DFT (r2SCAN) run on B2 VRu (space group Pm3̄m, no. 221), Cu at the vanadium position (Cu(V)), 1-in-16 replacement finished: D(E) averaged from about 0.4 eV below to about 0.4 eV above EF = 1.224 states/eV per atom